DFT results

| Formula | Method | Shortest bond from adsorbate Rh to surface Rh [Å] | Largest Rh-C bond length inside the adsorbate [Å] | Adsorbate C–H bond length [Å] | C-C bond length of the adsorbed species [Å] |
|---|---|---|---|---|---|
| Rh(C₂H₄) on Rh(100) | rev-vdW-DF2 | 2.53 | 2.18 | 1.09 | 1.41 |